{"compound": "C20H28I2O4", "space_group": "P2_1/c, monoclinic", "method": "HSE06+D3(BJ)", "remark": "doubtful", "harmonic mean of the directional hole effective masses [mₑ]": 4.945}
{"compound": "Cd3Zn8", "space_group": "C2/m", "method": "r2SCAN", "remark": "doubtful: it relaxed to a cell whose proportions differ from the given one's by over 8%", "near-Fermi-level density of states (DOS, window half-width ≈ 0.4 eV) [states/eV per atom]": 0.255}
{"compound": "IrFe4Ti", "space_group": "F-43m, cubic", "system": "up-up-down-down spin configuration", "method": "LDA (VWN)", "magnetic moment per atom [μB per atom]": 0.00}
{"compound": "Re7Fe", "space_group": "Fm-3m", "system": "on the lattice of Mn7Fe", "method": "PBEsol", "bulk modulus B [GPa]": 1257}